Task: estimate the r²SCAN result for La7Hf [Fm-3m] (remark: metallic, and in good metals electrons carry most of the heat).
Answer: bulk/shear modulus ratio 2.06, v<sub>l</sub> 2.55 km s⁻¹, shear-wave speed c<sub>s</sub> 1.38 km s⁻¹, mean acoustic wave velocity 1.54 km s⁻¹, Θ<sub>D</sub> 142 K and κ<sub>min</sub> 0.28 W/m-K